Within r2SCAN+rVV10, a C atom (in a molecule with no bond to the surface; bonded to 3 H and O; C-O 1.41 Å) of intact adsorbed Hf(OMe)4 on silylated SiO2 (α-cristobalite, (101) face) with 2.4 –OSi(CH₃)₃ and 2.4 residual OH per nm² (θ = 0.61 nm⁻²) (remark: one of several forms of this termination) is found to have an interatomic distance between bonded C and H atoms of 1.09 Å and a vertical distance above the highest heavy atom of the adsorbate-free surface of -1.1 Å.

A C atom (in C6H18N3Zr; bonded to 3 H and N; one of 6 alike) of the adsorbed product of the step O-H* + Zr(NMe2)4 → O-Zr(NMe2)3* + HNMe2 on amorphous Ta2O5 with 4.7 OH per nm² (coverage 0.79 per nm²) was studied in r2SCAN+rVV10 (remark: one small patch, and a learned potential made the glass; the surface is metastable, as it has a lower form; the product may have lower forms), where its interatomic distance between bonded C and H atoms equals 1.10 Å, its interatomic distance between bonded C and N atoms equals 1.45 Å and its vertical distance above the highest heavy atom of the adsorbate-free surface equals 0.3 Å.

A C atom (bonded to H, 2 C and Co; one of 5 alike) of intact adsorbed CoCp2 on bare NiSi(010), in the setting Pnma, whose b is the shortest axis (coverage 0.89 per nm²) was studied in r2SCAN+rVV10 (remark: the thin slab distorts; the surface is metastable, as it has a lower form; partly dissociated, with a bond stretched by over 18%; a bond of the surface opens), where its interatomic distance between bonded C and H atoms equals 1.08 Å, its minimum C–C bond length equals 1.41 Å, its largest bonded C–C distance equals 1.42 Å, its interatomic distance between bonded C and Co atoms equals 2.13 Å and its vertical distance above the highest heavy atom of the adsorbate-free surface equals 3.9 Å.

Within r2SCAN+rVV10, a C atom (bonded to 3 H and N; one of 2 alike) of intact adsorbed HNMe2 on bare GaAs(110) surface (θ = 0.74 nm⁻²) is found to have an interatomic distance between bonded C and H atoms of 1.09 Å, an interatomic distance between bonded C and N atoms of 1.48 Å and a vertical distance above the highest heavy atom of the adsorbate-free surface of 2.1 Å.

Within r2SCAN+rVV10, a C atom (in CH3; bonded to 3 H, and to Zn of the surface) of the adsorbed product of the step AlMe2(OiPr) → AlMe(OiPr)* + Me* on bare (10-10) facet of hexagonal wurtzite ZnO (θ = 0.75 nm⁻²) (remark: the product may have lower forms) is found to have an interatomic distance between bonded C and H atoms of 1.09 Å, a C–Zn bond length to the surface of 1.96 Å and a vertical distance above the highest heavy atom of the adsorbate-free surface of 2.1 Å.

A C atom (in C4H10O2Sb; bonded to 2 H, O and C; one of 2 alike) of the adsorbed product of the step O-H* + Sb(OEt)3 → O-Sb(OEt)2* + EtOH on hydroxylated α-Al2O3(0001), with 15.3 bridging OH per nm² (coverage 0.73 per nm²) was studied in r2SCAN+rVV10 (remark: the product may have lower forms), where its interatomic distance between bonded C and H atoms equals 1.10 Å, its interatomic distance between bonded C and O atoms equals 1.43 Å, its carbon–carbon bond length equals 1.52 Å and its vertical distance above the highest heavy atom of the adsorbate-free surface equals 3.1 Å.

Within r2SCAN+rVV10, a C atom (bonded to 3 H and Si; one of 6 alike) of intact adsorbed SiMe3(NHSiMe3) on bare Ge(100), with buckled dimers (p(2×2)) (coverage 0.78 per nm²) is found to have an interatomic distance between bonded C and H atoms of 1.09 Å, an interatomic distance between bonded C and Si atoms of 1.87 Å and a vertical distance above the highest heavy atom of the adsorbate-free surface of 3.2 Å.

A C atom (in C2H6N; bonded to 3 H and N; one of 4 alike) of the adsorbed product of the step Hf(NMe2)3* → Hf(NMe2)2* + NMe2* (earlier: Hf(NMe2)4 dissociates at its bond to NMe2) on clean monoclinic HfO2(-111) slab (θ = 0.76 nm⁻²) was studied in r2SCAN+rVV10 (remark: the product may have lower forms), where its interatomic distance between bonded C and H atoms equals 1.10 Å, its interatomic distance between bonded C and N atoms equals 1.45 Å and its vertical distance above the highest heavy atom of the adsorbate-free surface equals 1.8 Å.

A C atom (bonded to H and 2 C, and to Ti of the surface; one of 2 alike) of intact adsorbed CoCp(CO)2 on bare TiN(100) (coverage 0.86 per nm²) was studied in r2SCAN+rVV10 (remark: partly dissociated, with a bond stretched by over 18%), where its interatomic distance between bonded C and H atoms equals 1.09 Å, its minimum C–C bond length equals 1.41 Å, its largest bonded C–C distance equals 1.43 Å, its C–Ti bond length to the surface equals 2.63 Å and its vertical distance above the highest heavy atom of the adsorbate-free surface equals 2.4 Å.

Within r2SCAN+rVV10, a C atom (bonded to 3 H and C; one of 3 alike) of intact adsorbed tBuOH on bare CoSi2(111), ending in a Si-Co-Si trilayer (coverage 0.91 per nm²) is found to have an interatomic distance between bonded C and H atoms of 1.09 Å, a carbon–carbon bond length of 1.51 Å and a vertical distance above the highest heavy atom of the adsorbate-free surface of 3.3 Å.

A surface C atom (bonded to H and 3 Si; level with the adsorbate-free surface's top heavy atom) beside reacted HBr (split into Br (on Si) and H (on C)) on clean 4H-SiC (11-20) (θ = 0.93 nm⁻²) was studied in r2SCAN+rVV10 (remark: other products may be lower), where its interatomic distance between bonded C and H atoms equals 1.09 Å, its smallest bonded C–Si distance equals 1.82 Å and its largest bonded C–Si distance equals 1.98 Å.

Within r2SCAN+rVV10, a C atom (in C2H5S; bonded to 2 H, C and S) of reacted EtSH (split into C2H5S (on Y) and H (on O)) on bixbyite Y2O3 exposing an adsorbate-free (111) plane (θ = 0.52 nm⁻²) (remark: other products may be lower) is found to have an interatomic distance between bonded C and H atoms of 1.09 Å, a carbon–carbon bond length of 1.52 Å, an interatomic distance between bonded C and S atoms of 1.83 Å and a vertical distance above the highest heavy atom of the adsorbate-free surface of 2.7 Å.

Within r2SCAN+rVV10, a C atom (in C6H16N, which has no bond to the surface; bonded to 2 H, N and C; one of 3 alike) of reacted NEt3 (turned into C6H16N (with H from the slab, with no bond to the surface)) on hydroxylated anatase TiO2(001) surface (4.7 terminal OH/nm²) (θ = 0.78 nm⁻²) (remark: the real surface's full reconstruction is left out; other products may be lower) is found to have an interatomic distance between bonded C and H atoms of 1.09 Å, an interatomic distance between bonded C and N atoms of 1.50 Å, a carbon–carbon bond length of 1.51 Å and a vertical distance above the highest heavy atom of the adsorbate-free surface of 2.6 Å.

Within r2SCAN+rVV10, a C atom (in CH3O2; bonded to 2 H and 2 O) of reacted HCOOH (turned into CH3O2 (with H from the slab, on Si)) on H/Si(110) (1 ML, one H on each top Si) (θ = 0.80 nm⁻²) (remark: other products may be lower) is found to have an interatomic distance between bonded C and H atoms of 1.09 Å, a smallest bonded C–O distance of 1.40 Å, a largest bonded C–O distance of 1.41 Å and a vertical distance above the highest heavy atom of the adsorbate-free surface of 2.6 Å.

A C atom (in C6H16NSi; bonded to H, N and 2 C; C-N 1.51 Å, C-C 1.52 to 1.53 Å) of reacted SiH3(NiPr2) (split into C6H16NSi (on Ga and O) and H (on Ga)) on β-Ga2O3 (010) surface without adsorbates (θ = 0.73 nm⁻²) was studied in r2SCAN+rVV10 (remark: the surface is metastable, as it has a lower form; other products may be lower), where its interatomic distance between bonded C and H atoms equals 1.09 Å and its vertical distance above the highest heavy atom of the adsorbate-free surface equals 2.4 Å.

Within r2SCAN+rVV10, a C atom (in C5H5Mg; bonded to H, 2 C and Mg; one of 3 alike) of the adsorbed product of the step N-H* + MgCp2 → N-Mg(C5H5)* + CpH on AlN(10-10), with one NH2 on each top Al and one H on each top N (coverage 1.08 per nm²) (remark: the product may have lower forms) is found to have an interatomic distance between bonded C and H atoms of 1.08 Å, a minimum C–C bond length of 1.42 Å, a largest bonded C–C distance of 1.43 Å, an interatomic distance between bonded C and Mg atoms of 2.30 Å and a vertical distance above the highest heavy atom of the adsorbate-free surface of 2.2 Å.